First-principles data

[r2SCAN] Pt₂Au₂IrO₅ (P2/m) (remark: the magnetic order is undecided): magnetic moment per atom = 0.0 μB per atom
[PBEsol against the same mixture relaxed again] NdTm₄OsTe₄ (Cm), compare: mixture: formation energy with respect to competing phases (PBEsol) = 91 meV/atom
[r2SCAN] ZnTiN₂ (P4̄m2): V/N = 12 Å³ per atom
[r²SCAN+rVV10] CuZn2FeTe4 (I-42m): modulus of rigidity (G) = 20 GPa, Young modulus = 55 GPa
[r²SCAN+rVV10] Zn2Nb2Se5 (P-3m1): magnetic moment per atom = 0.0 μB per atom
[r²SCAN+rVV10] CsSbTe₂ (R3̄m): V/N = 39 Å³ per atom
[r²SCAN+rVV10] fcc PdH: mass per unit volume = 10.47 g/cm3, signed distance to the hull of all other phases (positive above) = 38 meV/atom, cohesive energy of the solid = 3.47 eV per atom, total density of states (TDOS) at E_F = 0.22 per eV per atom [measured: cohesive energy 3.29 eV per atom]
[r2SCAN] LaMn₂Al₂B (P4/mmm): magnetic moment per atom = 0.0 μB per atom
[r2SCAN] NaLi2B3C3 (Pnma): modulus of rigidity (G) = 122 GPa, Young modulus = 288 GPa
[r2SCAN] Cr₃ZnB (Cmcm): V/N = 11 Å³ per atom
[r²SCAN+rVV10] BiSe₂ (C2/m): bulk modulus K = 32 GPa
[r²SCAN+rVV10] CsAu₃Sn (Pm3̄m): bulk modulus K = 50 GPa
[r2SCAN] SrSn2Sb2As4 (P-3m1): bulk modulus K = 42 GPa
[r²SCAN+rVV10] KGa2SbSe2 (P-4m2), (001) surface: γ_surf = 0.4 J/m2
[r2SCAN] LuSc₃O₆ (R3̄m): magnetic moment per atom = 0.0 μB per atom
[r²SCAN+rVV10] Sb₂Si₃S₆ (P1̄): modulus of rigidity (G) = 10 GPa, Young modulus = 26 GPa
[r²SCAN+rVV10] Ca₂SnS₄ (Fd3̄m): magnetic moment per atom = 0.0 μB per atom
[r2SCAN] BaVC (P4/nmm): largest local moment = 0.28 Bohr magnetons, magnetization = 0.00 T, absolute spin polarisation at the Fermi level = 0.00 %, magnetic energy difference ΔE = E_other − E_FM (lowest-energy other order) = -35 meV per magnetic atom
[r²SCAN+rVV10] CuPdTe₃ (R3̄m), no spin: E_f = -0.2 eV per atom
[r²SCAN+rVV10] CuAl₂SiTe₆ (I4̄): magnetic moment per atom = 0.0 μB per atom
[r²SCAN+rVV10] SrLa₃SbSe₄ (R3): V/N = 29 Å³ per atom
[r2SCAN] Co₄SbTe₃ (P6₃/mmc): bulk modulus K = 87 GPa
[r2SCAN] Fe₆Cu₂Al (R3̄): V/N = 12 Å³ per atom
[r2SCAN] Co3Ni24Ge5 (Pm-3m): modulus of rigidity (G) = 94 GPa, Young modulus = 245 GPa
[r²SCAN+rVV10] Bi₂IrO₅ (P1): magnetic moment per atom = 0.0 μB per atom
[r2SCAN] Ta₄Mo₂C₅ (R3̄m): bulk modulus K = 311 GPa
[r2SCAN] SrW4Ge (Pmma): mass per unit volume = 12.24 g/cm3, signed distance to the hull of all other phases (positive above) = 66 meV/atom, cohesive energy of the solid = 6.43 eV per atom, total density of states (TDOS) at E_F = 0.45 per eV per atom
[r2SCAN] LaCrC2 (P63/mmc): V/N = 13 Å³ per atom
[r²SCAN+rVV10] GaO (Pnma): magnetic moment per atom = 0.0 μB per atom
[r2SCAN] SrTa₂P₂ (I4/mmm): V/N = 21 Å³ per atom
[r2SCAN] Mg₂IrO₄ (Cmmm): magnetic moment per atom = 0.0 μB per atom
[r2SCAN] In2RuO6 (P21212): V/N = 12 Å³ per atom